Computed values

## cubic SnPtCs (F-43m)
r²SCAN results
E_form: -0.27 eV atom⁻¹

## tetragonal Mn16Ba7P16 (P4/mmm)
r²SCAN results
E_form: -0.97 eV atom⁻¹

## tetragonal ZnBaAsH (P4/nmm)
r²SCAN results
E_form: -0.79 eV atom⁻¹

## rhombohedral BiYAg2S4 (R-3m)
r2SCAN+rVV10 results
E_form: -0.94 eV atom⁻¹

## Sc3Bi (P63/mmc)
r²SCAN results
E_form: -0.37 eV atom⁻¹

## K3Sc(PO4)2 (P-3)
r2SCAN+rVV10 results
E_form: -2.83 eV atom⁻¹

## tetragonal PtPd2Fe (P4/mmm)
r²SCAN results
E_form: -0.21 eV atom⁻¹

## tetragonal Cd2CrBa2Sb2O2 (I4/mmm)
r²SCAN results
E_form: -1.41 eV atom⁻¹

## Pa2Mo2O11 (Cmm2)
r²SCAN results
E_form: -2.85 eV atom⁻¹

## rhombohedral TiF3 (R-3c)
r²SCAN results
E_form: -3.65 eV atom⁻¹
measured: formation enthalpy = -1435 kJ/mol (298 K)

## cubic CoAcO3 (Pm-3m)
r2SCAN+U results
E_form: -2.55 eV atom⁻¹

## monoclinic iron sesquioxide (C2)
r²SCAN results
E_form: -1.65 eV atom⁻¹
measured: Fe2O3 (R-3c): formation enthalpy = -825 kJ/mol (dehydrated at 400 C)

## cubic Bi3Eu (Pm-3m)
r²SCAN results
E_form: -0.51 eV atom⁻¹

## orthorhombic AuHgSI (Pccm)
r2SCAN+rVV10 results
E_form: -0.15 eV atom⁻¹

## ScRu6P4 (P-6m2)
r²SCAN results
E_form: -0.79 eV atom⁻¹

## cubic PdTlCsF6 (F-43m)
HSE06 results
E_form: -1.93 eV atom⁻¹

## hexagonal AlKSiO4 (P6_3)
r²SCAN results
E_form: -3.02 eV atom⁻¹
measured: AlKSiO4 (kaliophilite): formation enthalpy = -2108 kJ/mol, or -3.1216 eV/atom (298 K)

## rhombohedral silver orthovanadate (R-3)
r²SCAN results
E_form: -1.20 eV atom⁻¹

## NaCdP (P63/mmc)
HSE06 results
E_form: -0.34 eV atom⁻¹

## ReBe20B2 (Fd-3m)
r²SCAN results
E_form: 0.00 eV atom⁻¹

## monoclinic Mn2O7Se2 (Cm)
r2SCAN+U+rVV10 results
E_form: -1.26 eV atom⁻¹

## rhombohedral Cd3MnNaP3 (R3m)
r2SCAN+rVV10 results
E_form: -0.32 eV atom⁻¹

## Lu10O11(SeO3)4 (Aea2)
PBEsol results
E_form: -2.73 eV atom⁻¹

## tetragonal Bi2EuO4I (P4/mmm)
PBE results
E_form: -1.70 eV atom⁻¹